First-principles data

We ran r²SCAN+rVV10, from the optical spectrum on La2Te [I4/mmm] and found that its conduction-electron plasma energy is 3.52 eV.
We ran r²SCAN, from the optical spectrum on Heusler MnPd2Ge [Fm-3m] and found that its conduction-electron plasma energy is 6.42 eV.